Computed values

Mg7P3 (P63mc) / PBEsol / volume per atom 19.4 Å³ per atom
RbMnBi (P4/nmm) / PBEsol+SOC / magnetization M 0.00 μB/atom
ordered NbS0.5Se0.5Te (P3m1), -0.5% biaxial strain in the (0001) plane / SCAN+rVV10 / electronic DOS in a window of about ±0.4 eV centered on the Fermi energy 0.733 states/eV per atom
Fe3Co (Cmmm) / PBEsol / electronic DOS in a window of about ±0.2 eV centered on the Fermi energy 0.888 states/eV per atom / mean Fermi speed 3.200 10⁵ m/s / degree of spin polarisation around EF -5.15 % / largest on-site spin moment 2.400 Bohr magnetons / magnetocrystalline anisotropy energy E_MCA (positive favors an easy axis) -0.054 meV per atom / uniaxial magnetocrystalline anisotropy constant Ku (positive for easy axis) -0.796 MJ/m³